formula, symmetry, case, method, calculated band gap [eV]
MoVS4, Cm, "sheet, 2 layers", rVV10, 0.00